Computed values

r2SCAN+U run on manganese tellurite [Pnma] finished: elastic constant (C11) = 155 GPa, elastic constant (C12) = 50.8 GPa, elastic constant (C13) = 58.8 GPa, elastic constant (C22) = 118 GPa, elastic constant (C23) = 69.7 GPa, elastic constant (C33) = 148 GPa
r2SCAN run on Sr3Pd8Pt [R-3m] finished: reflectance (450 nm) = 52 %, reflectance (550 nm) = 57 %, reflectance (633 nm) = 58 %, reflectance (650 nm) = 58 %